| formula | method | remark | adsorption-induced work function shift Δφ for a surface area of 1.46 nm² per adsorbate [eV] | largest harmonic frequency of the adsorbed species [cm⁻¹] |
|---|---|---|---|---|
| AlCl4 adsorbate on the aluminum-terminated (001) face of θ-CuAl2 | rev-vdW-DF2 | some starts fell apart, so it may be short-lived | 0.85 | 508 |